{"formula": "bare Cu(111)", "case": "(tert-butyl)(dimethylamino)dimethylsilane adsorbed, 0.88 nm² cell, gas at 10 Pa", "xc": "transition-state theory on r2SCAN+rVV10", "base-10 logarithm of the equilibrium fractional coverage of the intact adsorbate at 250 °C, without reactions": -5.0}
{"formula": "amorphous TiO2 with 4.1 OH per nm²", "case": "tetrakis(dimethylamido)hafnium adsorbed on a full inhibitor layer of trimethoxy(propyl)silane (bound by Si(nPr)(OMe)3 + H* → SiC5H13O2* + CH4O; 2.0 per nm²), 1.46 nm² cell, gas at 10 Pa", "xc": "transition-state theory on rev-vdW-DF2//r2SCAN+rVV10", "remark": "not checked against measurements; one patch of a glass that a learned potential made; with estimated vibrations", "base-10 logarithm of the equilibrium fractional coverage of the intact adsorbate at 250 °C, without reactions": -8.4}
{"formula": "bare Mo(110) surface", "case": "Mo(C6H6)2 adsorbed on a full inhibitor layer of bis(dimethylamino)dimethylsilane (bound by SiMe2(NMe2)2 → SiC6H17N2* + ½ H2; 2.0 per nm²), 1.54 nm² periodic slab, gas held at 10 Pa", "xc": "transition-state theory on optB88-vdW//r2SCAN+rVV10", "remark": "not checked against measurements; a structure isn't fully relaxed; with estimated vibrations", "base-10 logarithm of the equilibrium fractional coverage of the intact adsorbate at 250 °C, without reactions": -5.6}
{"formula": "amorphous SiO2 surface bearing 4.1 OH groups per nm²", "case": "(1,3-cyclohexadiene)(p-cymene)ruthenium adsorbed on a full inhibitor layer of (dimethylamino)trimethylsilane (bound by SiMe3(NMe2) + H* → SiC3H9* + C2H7N; 2.8 per nm²), less one molecule per cell,, 1.45 nm² periodic slab, gas held at 10 Pa", "xc": "transition-state theory on r2SCAN+rVV10", "remark": "not checked against measurements; one patch of a glass that a learned potential made; the slab has a lower form; with estimated vibrations", "base-10 logarithm of the equilibrium fractional coverage of the intact adsorbate at 250 °C, without reactions": -7.2}
{"formula": "amorphous HfO2 surface bearing 6.7 OH groups per nm²", "case": "(cyclopentadienyl)tris(dimethylamido)hafnium adsorbed on a full inhibitor layer of 1,3-dimethylimidazol-2-ylidene (bound by IMe + H* → C5H9N2*; 0.8 per nm²), 1.19 nm² periodic slab, gas held at 10 Pa", "xc": "transition-state theory on ωB97M-V//r2SCAN+rVV10", "remark": "not checked against measurements; it binds more strongly between the inhibitors; one patch of a glass that a learned potential made; with estimated vibrations", "base-10 logarithm of the equilibrium fractional coverage of the intact adsorbate at 250 °C, without reactions": -6.8}
{"formula": "bare Ru(0001) surface", "case": "HfI4 adsorbed on a full inhibitor layer of butylphosphonic acid (bound by BuPO3H2 → PC4H10O3* + ½ H2; 5.7 per nm²), 1.57 nm² periodic slab, gas held at 10 Pa", "xc": "transition-state theory on rev-vdW-DF2//r2SCAN+rVV10", "remark": "not checked against measurements; the reference layer relaxed to a lower form; with estimated vibrations", "base-10 logarithm of the equilibrium fractional coverage of the intact adsorbate at 250 °C, without reactions": -9.1}
{"formula": "bare W(110) surface", "case": "Mo(CO)6 adsorbed on a full inhibitor layer of methanesulfonic acid (bound by MeSO3H → CH3SO3* + ½ H2; 6.1 per nm²), 1.48 nm² periodic slab, gas held at 10 Pa", "xc": "transition-state theory on optB88-vdW//r2SCAN+rVV10", "remark": "not checked against measurements; with estimated vibrations", "base-10 logarithm of the equilibrium fractional coverage of the intact adsorbate at 250 °C, without reactions": -8.8}
{"formula": "amorphous Al2O3 with 7.2 OH per nm²", "case": "MoO2Cl2 adsorbed on a full inhibitor layer of chlorotrimethylsilane (bound by SiMe3Cl + H* → SiC3H9* + HCl; 2.7 per nm²), less one molecule per cell,, 1.11 nm² cell, gas at 10 Pa", "xc": "transition-state theory on ωB97M-V//r2SCAN+rVV10", "remark": "not checked against measurements; one patch of a glass that a learned potential made; the slab has a lower form; with estimated vibrations", "base-10 logarithm of the equilibrium fractional coverage of the intact adsorbate at 400 °C, without reactions": -5.0}
{"formula": "a-Si3N4 surface bearing 4.3 NH2 groups and 4.3 NH groups per nm²", "case": "bis(ethylcyclopentadienyl)ruthenium adsorbed on a full inhibitor layer of HCOOH (bound by HCOOH + NH2* → CHO2* + NH3; 4.3 per nm²), 1.16 nm² periodic slab, gas held at 10 Pa", "xc": "transition-state theory on HSE06-D3(BJ)//r2SCAN+rVV10", "remark": "not checked against measurements; one patch of a glass that a learned potential made; the slab has a lower form; with estimated vibrations", "base-10 logarithm of the equilibrium fractional coverage of the intact adsorbate at 250 °C, without reactions": -3.9}
{"formula": "clean TiN(100) surface", "case": "bis(ethylcyclopentadienyl)ruthenium adsorbed on a full inhibitor layer of butanal (bound by butanal → C4H7O* + ½ H2; 5.6 per nm²), 1.78 nm² periodic slab, gas held at 10 Pa", "xc": "transition-state theory on r2SCAN+rVV10", "remark": "not checked against measurements; with estimated vibrations", "base-10 logarithm of the equilibrium fractional coverage of the intact adsorbate at 250 °C, without reactions": -7.2}
{"formula": "hydroxylated monoclinic ZrO2(-111), with 4.5 bridging OH per nm²", "case": "HfCl4 adsorbed on a full inhibitor layer of aniline (bound by aniline + OH* → C6H6N* + H2O; 2.3 per nm²), 1.33 nm² cell, gas at 10 Pa", "xc": "transition-state theory on ωB97M-V//r2SCAN+rVV10", "remark": "not checked against measurements; with estimated vibrations", "base-10 logarithm of the equilibrium fractional coverage of the intact adsorbate at 250 °C, without reactions": 0.0}
{"formula": "amorphous MoO3 with an OH density of 4.1 nm⁻², as a model of native Mo oxide", "case": "MoO2Cl2 adsorbed on a full inhibitor layer of butanethiol (bound by BuSH + OH* → C4H9S* + H2O; 4.1 per nm²), less one molecule per cell,, 1.46 nm² periodic slab, gas held at 10 Pa", "xc": "transition-state theory on optB88-vdW//r2SCAN+rVV10", "remark": "not checked against measurements; one patch of a glass that a learned potential made; with estimated vibrations", "base-10 logarithm of the equilibrium fractional coverage of the intact adsorbate at 400 °C, without reactions": -5.5}
{"formula": "amorphous Ta2O5 surface bearing 4.7 OH groups per nm²", "case": "tetrakis(dimethylamido)hafnium adsorbed on a full inhibitor layer of trimethoxy(propyl)silane (bound by Si(nPr)(OMe)3 + H* → SiC5H13O2* + CH4O; 1.6 per nm²), 1.27 nm² periodic slab, gas held at 10 Pa", "xc": "transition-state theory on r2SCAN+rVV10", "remark": "not checked against measurements; one patch of a glass that a learned potential made; the slab has a lower form; with estimated vibrations", "base-10 logarithm of the equilibrium fractional coverage of the intact adsorbate at 250 °C, without reactions": -7.4}
{"formula": "bare Co(0001) surface", "case": "MoCl5 adsorbed on a full inhibitor layer of acetic acid (bound by AcOH → C2H3O2* + ½ H2; 6.8 per nm²), 1.47 nm² periodic slab, gas held at 10 Pa", "xc": "transition-state theory on rev-vdW-DF2//r2SCAN+rVV10", "remark": "not checked against measurements; each molecule is taken to wait as the bound ion; the adsorbed precursor is ionized, so this holds only at about one per cell; with estimated vibrations", "base-10 logarithm of the equilibrium fractional coverage of the intact adsorbate at 400 °C, without reactions": -3.9}